First-principles data

B2 Co1 Ni1 Ta1 (I-4m2, #119) by DFT-r2SCAN => density 11.19 g/cm³, cohesive energy 6.47 eV/atom, states at Fermi level 0.382 per eV per atom
Rb2Ag5Au5 (Pmmm) by DFT-r2SCAN => density 10.48 g/cm³, energy above competing phases 45 meV/atom, cohesive energy 2.88 eV/atom, states at Fermi level 0.24 per eV per atom
Ba2MoO5 (I4cm) by DFT-r2SCAN => density 5.23 g/cm³, energy above competing phases 89 meV/atom, cohesive energy 5.72 eV/atom
CuTiO3 (Imm2) by r2SCAN+U => density 5.22 g/cm³, energy above competing phases 86 meV/atom
Ba1 I1 Sb1 (P21/m, #11) by r2SCAN+rVV10 => density 5.67 g/cm³, energy above competing phases -38 meV/atom, cohesive energy 3.70 eV/atom, states at Fermi level 0.00 per eV per atom
B12 Li5 Si3 (I-4m2, #119) by DFT-r2SCAN => density 1.79 g/cm³, energy above competing phases 86 meV/atom, cohesive energy 4.97 eV/atom, states at Fermi level 0.06 per eV per atom
Ba1 Cu2 (P6/mmm, #191) by r2SCAN+rVV10 => density 6.10 g/cm³, energy above competing phases 42 meV/atom, cohesive energy 3.47 eV/atom, states at Fermi level 0.43 per eV per atom
Mg2 Ni3 O8 (R-3m, #166) by r2SCAN+U => density 4.35 g/cm³, energy above competing phases 45 meV/atom
Al4 As2 Ca1 Ni1 (R-3m, #166) by DFT-r2SCAN => density 3.92 g/cm³, energy above competing phases 26 meV/atom, cohesive energy 4.07 eV/atom, states at Fermi level 0.14 per eV per atom
H2 N6 Zr7 (R-3m, #166) by DFT-r2SCAN => density 7.00 g/cm³, energy above competing phases 3 meV/atom, cohesive energy 6.57 eV/atom, states at Fermi level 0.17 per eV per atom
Rb2Mg3Te4 (C222) by r2SCAN+rVV10 => density 3.95 g/cm³, cohesive energy 3.06 eV/atom
cubic Ag2O (Pn-3m, #224) by r2SCAN+U => density 7.15 g/cm³; vs measured: density = 7.22 g/cm³ (cubic, 298 K)
B2 Fe1 Ni1 (Pmn21, #31) by DFT-r2SCAN => density 7.13 g/cm³, energy above competing phases 18 meV/atom, states at Fermi level 0.34 per eV per atom
Ag3 K1 P2 Rb2 (R-3m, #166) by r2SCAN+rVV10 => density 4.50 g/cm³, energy above competing phases 29 meV/atom, cohesive energy 2.76 eV/atom
Ba1 S5 Sn1 Sr3 (P1, #1) by r2SCAN+rVV10 => density 4.02 g/cm³, energy above competing phases 50 meV/atom, cohesive energy 4.75 eV/atom
Cu3 Ga1 Se4 (Pmn21, #31) by DFT-r2SCAN => density 5.70 g/cm³, energy above competing phases 14 meV/atom, cohesive energy 3.46 eV/atom, states at Fermi level 0.66 per eV per atom
Bi1 Ni1 O3 (R3, #146) by r2SCAN+U => density 8.52 g/cm³, energy above competing phases 37 meV/atom
H4 Mg2 Pd1 (C2/c, #15) by DFT-r2SCAN => density 3.48 g/cm³, energy above competing phases 29 meV/atom, cohesive energy 2.70 eV/atom
S1 Se2 Zr1 (P21/m, #11) by r2SCAN+rVV10 => density 5.13 g/cm³, energy above competing phases -14 meV/atom, cohesive energy 4.95 eV/atom
Ba2 Ca1 Sb2 (I-42d, #122) by r2SCAN+rVV10 => density 4.67 g/cm³, energy above competing phases 67 meV/atom, cohesive energy 3.66 eV/atom
Bi3 Pt2 Sb1 (R-3, #148) by DFT-r2SCAN => density 12.55 g/cm³, energy above competing phases 24 meV/atom, cohesive energy 3.76 eV/atom, states at Fermi level 0.246 per eV per atom
Ga1 Mg1 Y1 (P63/mmc, #194) by DFT-r2SCAN => density 4.48 g/cm³, energy above competing phases 119 meV/atom, cohesive energy 3.35 eV/atom, states at Fermi level 0.48 per eV per atom
Al3 Ni1 Ta2 (R-3m, #166) by DFT-r2SCAN => density 9.50 g/cm³, energy above competing phases 11 meV/atom, cohesive energy 5.74 eV/atom, states at Fermi level 0.47 per eV per atom
B3 Be1 Cr1 Nd1 (Cmmm, #65) by DFT-r2SCAN => density 5.75 g/cm³, energy above competing phases 131 meV/atom, states at Fermi level 0.07 per eV per atom
Fe16 Ga7 Sc6 Si1 (Fm-3m, #225) by DFT-r2SCAN => density 6.29 g/cm³, energy above competing phases 114 meV/atom, cohesive energy 4.33 eV/atom, states at Fermi level 0.51 per eV per atom
paramontroseite VO2 (Pnma, #62) by r2SCAN+U => density 4.27 g/cm³, energy above competing phases 55 meV/atom; vs measured: density = 4 g/cm³ (paramontroseite, orthorhombic)
N4 P1 Re1 (I-4, #82) by DFT-r2SCAN => density 3.97 g/cm³, cohesive energy 5.07 eV/atom
Y2Pt3Al5 (Cmc21) by DFT-r2SCAN => density 8.27 g/cm³, energy above competing phases 30 meV/atom, cohesive energy 5.41 eV/atom, states at Fermi level 0.42 per eV per atom
Mo1 S2 Se1 Te1 Ti1 (P-3m1, #164) by rev-vdW-DF2 => density 5.49 g/cm³, energy above competing phases 55 meV/atom, states at Fermi level 0.14 per eV per atom
Pt3 Ti5 (P63/mcm, #193) by DFT-PBEsol => density 10.72 g/cm³, energy above competing phases 49 meV/atom, states at Fermi level 0.98 per eV per atom
Pd5 Sb1 Te4 (R-3m, #166) by DFT-r2SCAN => density 8.99 g/cm³, energy above competing phases 70 meV/atom, cohesive energy 3.53 eV/atom, states at Fermi level 0.59 per eV per atom
N2 Sn1 (P-6m2, #187) by DFT-r2SCAN => density 6.84 g/cm³, cohesive energy 3.53 eV/atom, states at Fermi level 0.323 per eV per atom